DFT results

Crystal; Space group; System; Method; Remark; Substitution energy [eV]
Cu3AsS4; I-42m; Sn substituting for S, 1 in 16; MACE-MPA-0 (machine-learned potential); -; 0.63
BaGe2As2; P42mc; selenium-for-arsenic substitution, 1 in 16; PBEsol+D3(BJ); doubtful: it includes the strain energy of another functional's geometry; -0.54
BeCu2SiTe4; I-42m; zinc-for-copper substitution, 1 in 8; PET-OMat-S+D3(BJ) (machine-learned potential); -; -0.03
YB6 (yttrium boride); Pm-3m; tin-for-yttrium substitution, 1 in 8; DFT-LDA; doubtful: it includes the strain energy of another functional's geometry; 4.63